At the WC level, Pb3SSeTe (P21/m) shows a calculated bandgap of 0.94 eV.